First-principles data

Calculations on the Hᵢ-Ti_Mg associate in rocksalt magnesia (q = -1, C3v) with r2SCAN meta-GGA yield a H–Ti bond length at the defect of 1.674 Å and a total spin magnetic moment of 2 Bohr magnetons.